{"compound": "ScPt₇", "space_group": "#225", "method": "PBEsol", "Hill-averaged Poisson ratio": 0.357, "longitudinal wave speed c_L in a polycrystal [km s⁻¹]": 4.352, "transverse sound velocity v_t of the polycrystalline aggregate [km s⁻¹]": 2.052, "Θ_D (elastic) [K]": 277.2}
{"compound": "ScTaAl₄", "space_group": "#216", "method": "PBEsol", "Hill-averaged Poisson ratio": 0.186, "longitudinal wave speed c_L in a polycrystal [km s⁻¹]": 6.723, "transverse sound velocity v_t of the polycrystalline aggregate [km s⁻¹]": 4.175, "Θ_D (elastic) [K]": 539.3}
{"compound": "ScTiIr2", "space_group": "Cmmm", "method": "PBEsol", "Hill-averaged Poisson ratio": 0.322, "longitudinal wave speed c_L in a polycrystal [km s⁻¹]": 5.032, "transverse sound velocity v_t of the polycrystalline aggregate [km s⁻¹]": 2.580, "Θ_D (elastic) [K]": 346.1}
{"compound": "cubic perovskite barium metasilicate", "method": "PBEsol", "Hill-averaged Poisson ratio": 0.222, "longitudinal wave speed c_L in a polycrystal [km s⁻¹]": 7.629, "transverse sound velocity v_t of the polycrystalline aggregate [km s⁻¹]": 4.560, "Θ_D (elastic) [K]": 680.5}
{"compound": "MnPt₂", "space_group": "#71", "method": "PBEsol", "remark": "not the ground state", "Hill-averaged Poisson ratio": 0.342, "longitudinal wave speed c_L in a polycrystal [km s⁻¹]": 4.251, "transverse sound velocity v_t of the polycrystalline aggregate [km s⁻¹]": 2.085, "Θ_D (elastic) [K]": 287.2}
{"compound": "Ti₂NbC", "space_group": "#12", "method": "PBEsol", "Hill-averaged Poisson ratio": 0.324, "longitudinal wave speed c_L in a polycrystal [km s⁻¹]": 6.391, "transverse sound velocity v_t of the polycrystalline aggregate [km s⁻¹]": 3.264, "Θ_D (elastic) [K]": 453.0}
{"compound": "SrCaCd2", "space_group": "Amm2", "method": "PBEsol", "Hill-averaged Poisson ratio": 0.319, "longitudinal wave speed c_L in a polycrystal [km s⁻¹]": 3.063, "transverse sound velocity v_t of the polycrystalline aggregate [km s⁻¹]": 1.581, "Θ_D (elastic) [K]": 167.2}
{"compound": "BeO2", "space_group": "Pa-3", "method": "LDA", "Hill-averaged Poisson ratio": 0.185, "longitudinal wave speed c_L in a polycrystal [km s⁻¹]": 11.48, "transverse sound velocity v_t of the polycrystalline aggregate [km s⁻¹]": 7.143, "Θ_D (elastic) [K]": 1271}
{"compound": "cubic magnesium dioxide", "method": "r2SCAN", "Hill-averaged Poisson ratio": 0.233, "longitudinal wave speed c_L in a polycrystal [km s⁻¹]": 9.068, "transverse sound velocity v_t of the polycrystalline aggregate [km s⁻¹]": 5.353, "Θ_D (elastic) [K]": 837.6}
{"compound": "InNbO₄ (indium orthoniobate)", "space_group": "#216", "method": "PBEsol", "Hill-averaged Poisson ratio": 0.435, "longitudinal wave speed c_L in a polycrystal [km s⁻¹]": 5.880, "transverse sound velocity v_t of the polycrystalline aggregate [km s⁻¹]": 1.988, "Θ_D (elastic) [K]": 218.3}
{"compound": "La2ZnIn", "space_group": "Pmm2", "method": "PBEsol", "Hill-averaged Poisson ratio": 0.273, "longitudinal wave speed c_L in a polycrystal [km s⁻¹]": 3.057, "transverse sound velocity v_t of the polycrystalline aggregate [km s⁻¹]": 1.710, "Θ_D (elastic) [K]": 189.9}
{"compound": "CsKS", "space_group": "#216", "method": "PBEsol", "Hill-averaged Poisson ratio": 0.356, "longitudinal wave speed c_L in a polycrystal [km s⁻¹]": 2.916, "transverse sound velocity v_t of the polycrystalline aggregate [km s⁻¹]": 1.380, "Θ_D (elastic) [K]": 137.0}